Formula & System & Theory & Remark & Result \\
\hline
ideal RuAl crystal with the CsCl structure & pulled normal to (111) at 0 K with the lateral lattice held and no shear, in its smallest cell, which allows no slip & r²SCAN & a magnetic state lies lower at the highest stress & mean transverse (lateral) stress at maximum normal stress, positive in tension 22.9 GPa \\
defect-free fcc Cu & pulled normal to (771) at 0 K with the lateral lattice held and no shear, in its smallest cell, which allows no slip & r²SCAN & - & mean transverse (lateral) stress at maximum normal stress, positive in tension 16.6 GPa \\
Σ19 (331)[1-10] symmetric tilt grain boundary in fcc Ir & pulled along its normal at 0 K with the lateral lattice held, 28-site bicrystal 2.7 Å across at its narrowest with boundaries 13 Å apart, 450 eV cutoff & r²SCAN & - & mean transverse (lateral) stress at maximum normal stress, positive in tension 23.3 GPa; tangential stress on the boundary plane at the peak normal stress 0.0 GPa \\